Computed values

| Crystal | Symmetry | System | Functional | Calculated smallest direct gap [eV] | expt. |
|---|---|---|---|---|---|
| InGa2P3 | P3m1 | -0.8% biaxial strain in the (0001) plane | DD-PBE0 | 1.554 | - |
| InBP$_{2}$ | #160 | - | rMS-RPBEl | 0.563 | - |
| CsRbNaAlH6 | F-43m | -0.5% biaxial strain in the (001) plane | HSE06 | 3.642 | - |
| polar orthorhombic hafnium dioxide | #29 | -3% uniaxial strain along [001] | GW (G0W0 from r2SCAN) | 6.458 | unstrained HfO2 (phase not stated): smallest direct gap 5.9 eV |
| RbScHgBr6 | P312 | - | HSE06 | 3.229 | - |
| Cs$_{5}$AgCl$_{4}$ | #139 | - | evGW0@r2SCAN | 3.617 | - |
| Cd3PbSe4 | R3m | on the lattice of Cd3HgSe4 | DD-r2SCANH | 2.301 | - |
| ordered In$_{0.25}$Al$_{0.75}$Sb | #25 | - | LDA | 0.754 | - |